First-principles data

crystal & space group & case & method & remark & computed band gap [eV] \\
\hline
Ta₄VGe₃(101) surface & I4/mcm & 11.1 Å slab & PBEsol & - & 0.00 \\
rhombohedral NdOF & R-3m & - & r2SCAN & - & 1.86 \\
SrMn₂F₆(010) surface & C2/m & 6.1 Å slab & HSEsol & not the ground state & 4.41 \\
TaRh₂(001) surface & Cmcm & 9.7 Å slab & HSE06 & - & 0.00 \\